reaction Mo((CH3)3CN)2Cl2* + Zn* → Mo((CH3)3CN)2Cl* + ZnCl* on Mo(110) / harmonic transition-state theory on RPBE//rev-vdW-DF2 / log10 k_fwd (s⁻¹ per site, unit coverages) at 200 °C: 9.4 / log10 k_fwd (s⁻¹ per site, unit coverages) at 300 °C: 10.1 / log10 k_fwd (s⁻¹ per site, unit coverages) at 400 °C: 10.6 / lg(k_rev/s⁻¹) at 300 °C, site-normalised, unit coverages: 12.9
*TiHNF → *TiHN + *F on the N/Ti-terminated TiN(100) facet / harmonic transition-state theory on optB88-vdW//rev-vdW-DF2 (remark: the same calculation in rev-vdW-DF2 missed its lab check on barriers) / log10 of the rate constant of the forward reaction in s⁻¹ at 200 °C: -7.2 / log10 of the rate constant of the forward reaction in s⁻¹ at 300 °C: -3.6 / log10 of the rate constant of the forward reaction in s⁻¹ at 400 °C: -1.2 / lg(k_rev/s⁻¹) at 300 °C, site-normalised, unit coverages: 6.3
the reaction CH3N(C)CHC* → CH3NC* + CHC* on Ni(111) / harmonic transition-state theory on optB88-vdW//rev-vdW-DF2 (remark: the same calculation in rev-vdW-DF2 missed its lab check on barriers) / log10 of the rate constant of the forward reaction in s⁻¹ at 200 °C: 2.2 / log10 of the rate constant of the forward reaction in s⁻¹ at 300 °C: 4.2 / log10 of the rate constant of the forward reaction in s⁻¹ at 400 °C: 5.6 / lg(k_rev/s⁻¹) at 300 °C, site-normalised, unit coverages: 1.5
c-[C(CHCH)CHCHCHCHCH]* + O* → c-[C(CHC)CHCHCHCHCH]* + OH* on Ru(10-15) / harmonic transition-state theory on optB88-vdW//rev-vdW-DF2 (remark: the same calculation in rev-vdW-DF2 missed its lab check on barriers) / log10 k_fwd (s⁻¹ per site, unit coverages) at 200 °C: 0.5 / log10 k_fwd (s⁻¹ per site, unit coverages) at 300 °C: 2.7 / log10 k_fwd (s⁻¹ per site, unit coverages) at 400 °C: 4.3 / lg(k_rev/s⁻¹) at 300 °C, site-normalised, unit coverages: 1.5